First-principles data

With DFT-HSE06, we obtain for Na2Al2TeS3 (C2) a calculated band gap of 4.10 eV.

With r2SCAN+rVV10, we obtain for PtS2Se4Ta2 (C2/m, #12) an interband ε2 (3 eV) of 8.8 and an interband ε2 (5 eV) of 11.

With DFT-r2SCAN, we obtain for NaPrCu2F8 (I422) a distance to the next valence band of its spin of 0.00 eV.

Calculations on Ba5Si4 (C2/m, #12) with DFT-r2SCAN yield a reflectance (450 nm) of 40 %, a reflectance (550 nm) of 42 %, a reflectance (633 nm) of 41 % and a reflectance (650 nm) of 41 %.

With DFT-HSE06, we obtain for Ba2Cu4Se6U (P21/c, #14) a calculated band gap of 1.94 eV.

Calculations on RhScSi2 (Pnma, #62) with DFT-r2SCAN yield a field gradient Vzz (Sc) of -2.01 ×10²¹ V/m², a field gradient's asymmetry (Sc) of 0.36, a quadrupole coupling size (Sc) of 10.7 MHz, a highest NQR line (Sc) of 2.26 MHz, a field gradient Vzz (Rh) of -3.47 ×10²¹ V/m² and a field gradient's asymmetry (Rh) of 0.52.

Calculations on Ni3Cu (C2/m) with DFT-r2SCAN yield a unscreened plasma energy of free electrons of 6.44 eV, a least unscreened plasma energy over polarisations of 6.00 eV, a lowest plasmon of 11.20 eV, a plasmonic quality −ε1/ε2 at 633 nm of 0.74, a sunlight absorbed by an opaque piece of 27 % and a daylight through a 10 nm film of 24 %.

Calculations on Ca4GaAl (F-43m) with DFT-r2SCAN yield an electrons outside the atoms per formula unit of 0.32.

With DFT-r2SCAN, we obtain for AuEuIn4 (Cmcm, #63) an interband ε2 (0.5 eV) of 98, an interband ε2 (0.75 eV) of 69, an interband ε2 (1 eV) of 49, an interband ε2 (1.25 eV) of 42, an interband ε2 (1.5 eV) of 38 and an interband ε2 (2 eV) of 25.

Calculations on MgS (R3m, #160) with DFT-r2SCAN yield an electron density of states mass of 0.28 m_e, an effective density of conduction states at 300 K of 3.7e+18 per cm³, a distance to the next conduction band of 1.18 eV, a hole mass of 1.8 m_e, a hole density of states mass of 2.8 m_e and an effective density of valence states at 300 K of 1.2e+20 per cm³.

Calculations on Ba6Br2ClN3 (C2/m, #12) with r2SCAN+rVV10 yield an electrons per atom (filled shells, Ba 5p) of 6.0, a band centre from the valence band top (filled shells, Ba 5p) of -12.63 eV, an electrons per atom (filled shells, N 2p) of 4.8, a band centre from the valence band top (filled shells, N 2p) of -0.50 eV, an electrons per atom (filled shells, Br 4p) of 5.7 and a band centre from the valence band top (filled shells, Br 4p) of -4.25 eV.

With r2SCAN+rVV10, we obtain for C14H8ClCuN4 (P2/c, #13) a hole mass (along a) of 3.3 m_e.

With r2SCAN+rVV10 shifted to the HSE06 gap, we obtain for AgCl6CsPd (P312, #149) a refractive index at 589 nm (across c) of 0.79 and a refractive index at 589 nm (along c) of 1.85.

With DFT-r2SCAN, we obtain for Hf5Mn4Pd (P4/mmm, #123) a plasma frequency of 3.19 eV, a rms Fermi velocity of 3.46 ×10⁵ m/s, a resistivity times mean free path of 17.9 ×10⁻¹⁶ Ω m², a lowest plasma frequency of 0.90 eV, a highest plasma frequency of 3.85 eV and a resistivity times mean free path along best axis of 12.3 ×10⁻¹⁶ Ω m².

With r2SCAN+U, we obtain for Br8KPuSr2 (P2/m, #10) a net moment of 0.42 μB per atom.

With DFT-r2SCAN, we obtain for UCuAs2 (P4/nmm) a density of 9.87 g/cm³. As measured, it has a density of 10.04 g/cm³ (tetragonal).

Calculations on O7S2Zn2 (P-1, #2) with DFT-r2SCAN yield a hole mass (at 10° from [1−10]) of 7.4 m_e, a hole mass (at 6° from [110]) of 14 m_e and a hole mass (at 12° from the normal to the ab plane) of 21 m_e.

Calculations on PS2Se3Y6 (C2/m, #12) with DFT-r2SCAN yield an absorption of a small sphere in water (400 to 700 nm) of 39 μm²/μm³ and an absorption of a small sphere in water (700 to 1350 nm) of 6.6 μm²/μm³.

With r2SCAN+rVV10, we obtain for C13H11ClO3 (P21, #4) an elastic constant (C11) of 17.2 GPa, an elastic constant (C12) of 7.4 GPa, an elastic constant (C13) of 11.6 GPa, an elastic constant (C22) of 18.1 GPa, an elastic constant (C23) of 10.7 GPa and an elastic constant (C33) of 18.0 GPa.

Calculations on Sc6As2Se3S (C2/m) with DFT-r2SCAN yield an elastic constant (C44) of 85.4 GPa, an elastic constant (C55) of 50.9 GPa, an elastic constant (C66) of 44.5 GPa, an elastic constant (C15) of 17.9 GPa, an elastic constant (C25) of -9.2 GPa and an elastic constant (C35) of -7.8 GPa.

Calculations on W13Mo3 (Amm2) with DFT-r2SCAN yield a states at the Fermi level per eV per atom of its element (W 5d) of 0.32 and a states at the Fermi level per eV per atom of its element (Mo 4d) of 0.39.

Calculations on CrI6Tl2 (Fm-3m, #225) with r2SCAN+U+rVV10 yield an energy of formation of -0.50 eV per atom.

Calculations on F5Mo (Pbcm, #57) with r2SCAN+U+rVV10 yield a bulk modulus of 16 GPa.

With DFT-r2SCAN, we obtain for Be15Hf2Ni2 (R-3m, #166) a states at the Fermi level of 0.28 per eV per atom.